Simulation summary

According to r2SCAN+D3(BJ)-ATM, tetragonal Ag₂SiAs₂ (I4̄2d) has a calculated band gap of 0.40 eV.

At the HSE06 level, the (100) surface of La2FeAlO6 (I4/m) (8.1 Å film) (remark: not the ground state) shows a calculated band gap of 3.28 eV.

According to LDA, the (010) facet of monoclinic Sc₃AsTe (P2₁/m) (7.9 Å thin film) has a calculated band gap of 0.00 eV.

At the r²SCAN level, CaHgO2 (C2/m) shows a calculated band gap of 2.82 eV.

At the HSE06 level, the (100) facet of orthorhombic InZr₅ (Cmmm) (8.8 Å thin film) shows a calculated band gap of 0.00 eV.

At the PBEsol level, the (100) facet of tetragonal In₃Ni (P4₂/mnm) (6.8 Å thin film) shows a calculated band gap of 0.00 eV.

According to HSE06, the (101) facet of tetragonal Au₄Ca₅Ge (P4/mmm) (10.4 Å thin film) has a calculated band gap of 0.00 eV.

According to HSE06, the (112̄0) facet of rhombohedral ThBaSb₂ (R3̄m) (9.2 Å thin film) has a calculated band gap of 0.83 eV.

According to SCAN0, orthorhombic Hg₂CdS₃ (Cmc2₁) has a calculated band gap of 1.67 eV.

At the LDA level, the (110) facet of tetragonal RuCrNbTa (P4mm) (10.9 Å thin film) shows a calculated band gap of 0.00 eV.

At the HSE06 level, the (110) surface of MgPtNiAl (F-43m) (17.0 Å film) shows a calculated band gap of 0.00 eV.

At the HSE12s level, the (110) facet of cubic CuPdIrTi (F4̄3m) (6.4 Å thin film) shows a calculated band gap of 0.00 eV.

At the PBEsol level, the (001) surface of TiPdSi (Pnma) (7.4 Å film) shows a calculated band gap of 0.00 eV.

At the vdW-DF-cx level, monoclinic Sn₃Nb₂S₁₀ (C2/m) (remark: doubtful: the gap is so narrow that the bands may be crossed or inverted) shows a calculated band gap of 0.09 eV.

According to HISS, tetragonal InTlIr₄U₄ (P4/m) has a calculated band gap of 0.00 eV.

According to B3LYP, triclinic Ga₃AlTe₂Se₂ (P1) has a calculated band gap of 1.73 eV.